Simulation summary

formula  symmetry  system  method  remark  result
hcp Fe  P63/mmc  Ni substituting for Fe, 1 in 36  GGA-PBEsol  doubtful: it relaxed to a cell whose proportions differ from the given one's by over 8%  electronic density of states near the Fermi level (within about 0.4 eV) 1.240 states/eV per atom; spin polarisation near the Fermi level 1.38 %; total magnetization of the cell 1.309 μ_B; highest spin moment of any atom 0.888 μ_B
TiCoGe2  P4/nmm  (100) surface, 3.7 Å film  LDA  doubtful: it includes the strain energy of another functional's geometry  surface energy per unit area 1.61 J m-2
Co4 Cu1 Pt2  R3̄m  (112̄0) facet, film 5.2 angstroms in thickness  r²SCAN  doubtful: it includes the strain energy of another functional's geometry  surface energy per unit area 1.96 J m-2
MoNi3  P63/mmc  (10-10) surface, 13.0 Å film  GGA-PBEsol  -  electronic density of states near the Fermi level (within about 0.2 eV) 0.945 states/eV per atom
Bi1 Se5 Y6  C2/m  (010) facet, film 6.1 angstroms in thickness  r2SCAN+SOC  doubtful: it includes the strain energy of another functional's geometry  surface energy per unit area 0.95 J m-2
Bi1 In1 Te2  R3m  Tl(In) defect, 1-in-7 replacement  optB86b-vdW  doubtful: it includes the strain energy of another functional's geometry  ΔE_sub -0.23 eV
Ca1 Pd12 Sn3  P4/mmm  -  r2SCAN+SOC  -  electronic density of states near the Fermi level (within about 0.4 eV) 0.514 states/eV per atom
YCuIn  P31m  Zn substituting for Cu (next to 3 In and 6 Y), 1 in 9  r²SCAN  doubtful: the k-mesh, or the interpolation on it, may be too coarse  lattice parameter a 7.389 Å; cell length c 4.010 Å
rock-salt ScS  -  Na substituting for Sc, substituted fraction x = 1/16  r²SCAN  -  electronic density of states near the Fermi level (within about 0.4 eV) 0.490 states/eV per atom
Hf1 Si1 W1  Pnma  Zn(Si) defect, 1-in-8 replacement  HSEsol  -  electronic density of states near the Fermi level (within about 0.4 eV) 0.246 states/eV per atom
Cd3 Hg2 S1 Te4  P1  -  GGA-PBEsol  doubtful: it relaxed to a cell whose proportions differ from the given one's by over 8%  volume 32.2 Å³/atom
Cd3 Mg1 S2 Se2  R3m  (112̄0) facet, film 6.3 angstroms in thickness  r2SCAN+D3(BJ)-ATM  doubtful: it includes the strain energy of another functional's geometry  surface energy per unit area 0.55 J m-2